Calculated properties

ScInAl2N4 (R-3m) / optB86b-vdW (remark: doubtful: it includes the strain energy of another functional's geometry) / formation enthalpy -1.1 eV/atom
AgMnSe2 (P-3m1) / r2SCAN+rVV10 / density of states within about 0.2 eV of the Fermi energy 0.353 states/eV per atom / Fermi velocity averaged over the Fermi surface 4.083 10⁵ m/s / spin polarisation in the vicinity of the Fermi level 99.23 % / largest local magnetic moment (spin contribution) 4.147 Bohr magnetons
MnRh4CuGa2 (P4/mmm), Cu_Mn (q = 0) defect, relative to the pure elements, supercell of 32 atoms / PBEsol (remark: not the ground state) / defect formation enthalpy ΔH_f 0.4 eV
Y4IrAg3 (P4/mmm), (110) slab, thickness t = 12.4 Å / r2SCAN (remark: doubtful) / density of states within about 0.2 eV of the Fermi energy 0.692 states/eV per atom
Ti4ZnAl11 (P4mm), Ga_Al defect (site 6 of 7), x_Ga = 9.09% / r2SCAN+SOC / density of states within about 0.4 eV of the Fermi energy 0.329 states/eV per atom
CoPdGe2Si2 (R3m), Sn_Si defect (4-fold site), 1-in-8 replacement / r2SCAN / ΔE_sub 0.5 eV
Rb2CdSnTe4 (I-42m), (100) slab, thickness t = 13.1 Å / HSE06 / theoretical lowest direct band-gap energy E_dir 1.941 eV
Hf2C (R-3m), (11-20) slab, thickness t = 8.2 Å / PBEsol / work function Φ 3.3 eV
ZrV2Te6 (C2/m), atomically thin sheet, N = 2 layers / r2SCAN+D3(BJ) (remark: doubtful: the cells may differ in a second way, such as a distortion that only some of them made, so their differences needn't come from the stated change) / net spin moment 0.3 μB per atom
Ga7As4Sb3 (P1), Ge substituting for Sb (site 1 of 3), 1 in 6 / PET-MAD-S 1.6 (machine-learned potential) / ΔE_sub 0.5 eV
TeSeO4 (Ima2) / MS2 / hole conductivity effective mass (directional harmonic mean) 1.736 m_0
Hg5SeTe4 (I-4), (100) surface, 5.1 Å film / HSE06 / electron affinity 3.2 eV
Ru6GeSi5 (Pmmm), Va_Si (q = 0) defect (site 1 of 3), supercell of 24 atoms / LDA / density of states within about 0.4 eV of the Fermi energy 0.389 states/eV per atom
ReSeTe, atomically thin sheet / PBEsol / ionization potential (IP) 4.9 eV
Na5HCl4 (I4/mmm), (100) slab, thickness t = 5.9 Å / HISS / theoretical VBM–CBM gap 4.2 eV
LiTaRuSi (F-43m), (110) surface, 14.8 Å film / SevenNet-0 (machine-learned potential) / γ_surf 1.0 J m-2